Calculated properties

InGaZnO4 in the amorphous phase, O atom (bonded to 1 In, 1 Ga and 1 Zn; 2.96 Å from the defect) at an O vacancy holding one H (charge -1; as H on metal; the missing O was bonded to 1 In, 1 Ga and 1 Zn; nearest metals Zn at 2.0 Å, In at 2.1 Å, Ga at 2.2 Å, Ga at 2.6 Å and Ga at 2.9 Å) / LAK on r²SCAN geometries (remark: such values missed their lab check; a learned potential made the glass; it may ionize in a larger cell; metals trap two of the electrons, and in HSE06 such forms are almost never as stable as charge +1) / ¹⁷O C_Q: 5.15 MHz